crystal  space group  case  theory  remark  result
La2BiS  R-3m  -  DFT-PBEsol  -  density of states N(E) averaged over approximately E$_F$ ± 0.4 eV 0.463 states/eV per atom
Ga$_4$CoSc$_5$  P4/mmm, tetragonal  -  DFT-PBEsol  -  B$_0$ 91 GPa
TiWMo2Co12  P-6m2  -  DFT-HSE06  -  density of states N(E) averaged over approximately E$_F$ ± 0.4 eV 0.455 states/eV per atom
GaCd$_2$AgSe$_4$(010) surface  Cm, monoclinic  8.4-Å-thick slab  DFT-PBEsol  -  VBM depth below vacuum 5.51 eV
VO$_2$(110) surface  Cmcm, orthorhombic  9.3-Å-thick slab  WC  -  density of states N(E) averaged over approximately E$_F$ ± 0.2 eV 0.538 states/eV per atom; DOS spin polarization near E$_F$ 100 %; maximum spin magnetic moment on a single atom 1.355 μ_B
InAg$_8$Au$_2$(001) surface  C2/m, monoclinic  12.5-Å-thick slab  DFT-r2SCAN  -  density of states N(E) averaged over approximately E$_F$ ± 0.2 eV 0.268 states/eV per atom
Ni$_2$LaO$_4$  C2/c, monoclinic  La-site K ($\mathrm{K_{La}}$), 1/4 substitution  r2SCAN+rVV10  -  total spin magnetic moment of the cell 6 μ_B; maximum spin magnetic moment on a single atom 0.727 μ_B
RaI$_4$(100) surface  P$\bar{1}$, triclinic  11.6-Å-thick slab  DFT-r2SCAN  -  CBM depth below vacuum 4.04 eV
MgCd2S2Se  Imm2  -  DFT-r2SCAN  -  calculated minimum direct band gap 1.919 eV
Li12Ta3BiO16  R3m  -  DFT-HSE06  -  hole effective mass m$_h$* harmonically averaged over directions 2.497 m_e; mixing energy relative to Li$_3$BiO$_4$ and Li$_3$TaO$_4$ in the I$\bar{4}$3m structure 0.705 meV per atom
PdZr$_2$Sb$_3$  P$\bar{4}$m2, tetragonal  neutral Zr-on-Sb antisite defect ($\mathrm{Zr_{Sb}}$) (5-fold site), supercell size: 24 atoms, reference: pure elements  r2SCAN-L  doubtful: it includes the strain energy of another functional's geometry  formation energy E$_f$ 2.25 eV
Ti3TaAl8  Amm2  -  DFT-r2SCAN  -  a-axis lattice constant 7.972 Å; lattice parameter b 3.905 Å; c lattice constant 12.13 Å
AgAuZr$_6$(100) surface  I4/mmm, tetragonal  4.5-Å-thick slab  DFT-r2SCAN  -  work function Φ 3.88 eV
Cr$_2$FeS$_4$(001) surface  C2/m, monoclinic  15.3-Å-thick slab  DFT-r2SCAN  -  avg. NN distance r$_{NN}$ 2.269 Å; extent of the slab's atomic coordinates along the surface normal 15.63 Å; shortest nearest-neighbor distance 2.221 Å
Sn2ZnO3  Pmn21  neutral O vacancy (next to 1 Sn and 2 Zn), 24-atom cell, from the pure elements  rVV10  -  formation energy E$_f$ 3.80 eV
PdNb$_2$(100) surface  I4/mcm, tetragonal  12.6-Å-thick slab  DFT-r2SCAN  -  work function Φ 4.07 eV